First-principles data

crystal & functional & maximum interstitial hole radius (hole center to nearest nucleus) [angstrom] \\
\hline
the Σ89 (850)[001] symmetric tilt grain boundary in fcc Cu & r2SCAN meta-GGA & 1.99 \\
the (43-71) twin boundary in hcp Ru & r2SCAN meta-GGA & 2.17 \\
Σ67 (972)[-111] symmetric tilt grain boundary in bcc Mo & r2SCAN meta-GGA & 2.11 \\
fcc Ir Σ3 (77-5)/(-1 -1 11) [1-10] asymmetric tilt grain boundary & r2SCAN meta-GGA & 2.10 \\
the Σ13 (510)[001] symmetric tilt grain boundary in fcc Rh & r2SCAN meta-GGA & 2.33 \\